First-principles data

low-density a-InGaZnO4 (ρ = 5.53 g/cm³), O atom (bonded to 1 In, 1 Ga and 1 Zn; to 1 In, 1 Ga and 2 Zn without the defect; 2.54 Å from the defect) at an O vacancy holding one H (charge +1; as H on metal; the missing O was bonded to 2 In and 1 Ga; nearest metals In at 2.0 Å, In at 2.2 Å, Ga at 2.9 Å, Ga at 3.1 Å and Zn at 3.2 Å) by HSE06 on r2SCAN geometries (remark: such values missed their lab check; a learned potential made the glass) => ¹⁷O quadrupolar coupling constant C_Q 5.09 MHz